Ge$_{5}$Ru$_{3}$Tm$_{2}$ [Ibam]; r²SCAN; interband contribution to ε$_{2}$ at 3 eV: 16; interband contribution to ε$_{2}$ at 5 eV: 12
B$_{2}$Ni$_{3}$Rh$_{2}$ [C2/m]; r²SCAN; interband contribution to ε$_{2}$ at 3 eV: 11; interband contribution to ε$_{2}$ at 5 eV: 8.0
Fe3Co4 [R-3m]; r²SCAN; interband contribution to ε$_{2}$ at 3 eV: 17; interband contribution to ε$_{2}$ at 5 eV: 5.5
CScSnZr [P-3m1]; r²SCAN; interband contribution to ε$_{2}$ at 3 eV: 12; interband contribution to ε$_{2}$ at 5 eV: 9.5